compound & theory & remark & thermochemical threshold energy at 0 K [eV] \\
\hline
gas-phase dissociative ionization e⁻ + SiMe3(CH2tBu) → SiMe3⁺ + CH2tBu + 2 e⁻ & PBE0-D3(BJ)//ωB97X-D3(BJ) & not checked against measurements & 9.82 \\